formula & symmetry & theory & electron density of states mass [m_e] & effective density of conduction states at 300 K [per cm³] & distance to the next conduction band of its spin [eV] & distance to the conduction bottom of the other spin [eV] & hole density of states mass [m_e] & effective density of valence states at 300 K [per cm³] \\
\hline
Fr2NaCeBr6 & Fm-3m & r2SCAN+U & 17 & 1.8e+21 & 0.00 & 0.88 & 21 & 2.5e+21 \\